Computed values

The (101̄0) surface of 1T-PtTe₂ (7.0 Å film) was studied in DFT (PBE) (remark: doubtful: it includes the strain energy of another functional's geometry), where its surface energy equals 0.33 J/m2.